Computed values

Formula  Space group  Method  Mean density of states in a window of roughly ±0.4 eV centred on EF [states/eV per atom]  DOS spin polarization near EF [%]  Largest local magnetic moment (spin contribution) [Bohr magnetons]
ZrTiVN3  P312  DFT-r2SCAN  0.304  12.53  1.639